{"formula": "ordered In0.75Ga0.25PO4", "sg": "C2", "xc": "HSE06", "formation energy [eV/atom]": -1.85}
{"formula": "MgPt5Pd2", "sg": "I4/mmm", "xc": "PBEsol", "formation energy [eV/atom]": -0.32}
{"formula": "Cu2MnGeS2Te2", "sg": "C2", "xc": "SevenNet-l3i5 (machine-learned potential)", "formation energy [eV/atom]": -0.25}
{"formula": "Ba4Zr3Se10", "sg": "I4/mmm", "xc": "r2SCAN", "formation energy [eV/atom]": -1.95}
{"formula": "CdSnSTe", "sg": "P4/mmm", "xc": "r2SCAN", "formation energy [eV/atom]": -0.33}
{"formula": "Pb4CdSe2Te3", "sg": "R3m", "xc": "HSE06", "remark": "doubtful: it includes the strain energy of another functional's geometry", "formation energy [eV/atom]": -0.39}
{"formula": "Mg2MnPN4", "sg": "Fmm2", "xc": "HSE06", "remark": "doubtful: it includes the strain energy of another functional's geometry", "formation energy [eV/atom]": -0.71}
{"formula": "Rh2CuNiAl2", "sg": "Cmcm", "xc": "HSE06", "remark": "doubtful: it includes the strain energy of another functional's geometry", "formation energy [eV/atom]": -0.39}
{"formula": "Ti5Cu3Al2", "sg": "P3m1", "xc": "LDA", "remark": "doubtful: it includes the strain energy of another functional's geometry", "formation energy [eV/atom]": -0.01}
{"formula": "Sb2GaP2As", "sg": "Imm2", "xc": "r2SCAN", "formation energy [eV/atom]": 0.19}
{"formula": "Ba6Ni5O15", "sg": "R32", "xc": "BEEF-vdW", "formation energy [eV/atom]": -1.83}
{"formula": "ordered La2Y2Sn0.5Ge1.5N", "sg": "Amm2", "xc": "PBEsol", "formation energy [eV/atom]": -1.12}
{"formula": "YAg7O12", "sg": "Im-3", "xc": "SevenNet-l3i5 (machine-learned potential)", "formation energy [eV/atom]": -0.33}
{"formula": "Nb10V", "sg": "C2/m", "xc": "MACE-MPA-0 (machine-learned potential)", "remark": "doubtful: it relaxed to a cell whose proportions differ from the given one's by over 8%", "formation energy [eV/atom]": 0.01}
{"formula": "MoAl5", "sg": "P6322", "xc": "r2SCAN", "formation energy [eV/atom]": -0.27}
{"formula": "Hf2ZnNi3Al2", "sg": "P3m1", "xc": "PBEsol", "formation energy [eV/atom]": -0.58}
{"formula": "BaRh2S6", "sg": "P-31m", "xc": "PET-OMAD-S (machine-learned potential)", "formation energy [eV/atom]": -0.57}
{"formula": "Ba2PdTe", "sg": "R-3m", "xc": "RPA@r2SCAN", "formation energy [eV/atom]": -1.25}
{"formula": "Ga2Sb2STe5", "case": "sheet", "xc": "rev-vdW-DF2", "remark": "doubtful: it includes the strain energy of another functional's geometry", "formation energy [eV/atom]": -0.10}
{"formula": "Cu2MgGeS2Se2", "sg": "C2", "xc": "MACE-MPA-0 (machine-learned potential)", "formation energy [eV/atom]": -0.55}
{"formula": "MgSn2PbTe4", "sg": "P2/m", "xc": "LDA", "remark": "doubtful: it includes the strain energy of another functional's geometry", "formation energy [eV/atom]": -0.42}
{"formula": "Nb3WO6", "sg": "R3", "xc": "mBEEF", "remark": "doubtful: it includes the strain energy of another functional's geometry", "formation energy [eV/atom]": -2.09}
{"formula": "ScGeNO2", "sg": "Imma", "xc": "HSE06", "formation energy [eV/atom]": -1.78}
{"formula": "AgNi2AlTe4", "sg": "I-42m", "xc": "vdW-DF-cx", "remark": "doubtful: it includes the strain energy of another functional's geometry", "formation energy [eV/atom]": -0.08}
{"formula": "SrGaAlS4", "sg": "P4/nbm", "xc": "PBEsol", "formation energy [eV/atom]": -1.34}
{"formula": "CrSbBi", "sg": "C2/m", "xc": "rev-vdW-DF2", "remark": "doubtful: it relaxed to a cell whose proportions differ from the given one's by over 8%", "formation energy [eV/atom]": 0.17}
{"formula": "V2Pb", "sg": "I4/mmm", "xc": "r2SCAN", "remark": "doubtful", "formation energy [eV/atom]": 0.22}
{"formula": "ordered Mo3Sn0.5Si0.5", "sg": "P4/mmm", "xc": "MS0", "formation energy [eV/atom]": 0.13}
{"formula": "Ag4NiPtSe4", "sg": "Cm", "xc": "r2SCAN", "remark": "doubtful: it includes the strain energy of another functional's geometry", "formation energy [eV/atom]": -0.17}
{"formula": "WMo5", "sg": "P-3m1", "xc": "HSE06", "remark": "doubtful: it includes the strain energy of another functional's geometry", "formation energy [eV/atom]": 0.00}
{"formula": "Ba3Sb2P4", "sg": "C2/c", "xc": "SevenNet-0 (machine-learned potential)", "remark": "doubtful: it relaxed to a cell whose proportions differ from the given one's by over 8%", "formation energy [eV/atom]": -0.73}
{"formula": "CrHfTaC3", "sg": "Imm2", "xc": "PBEsol", "formation energy [eV/atom]": -0.45}